Task: estimate the HSE06 hybrid DFT result for RhSbTe in Pca21.
Answer: calculated min. direct gap 0.90 eV

Task: estimate the GW (G₀W₀@r2SCAN) result for Ca₃Mg₂P₈ in C2/m.
Answer: calculated band gap Eg 1.86 eV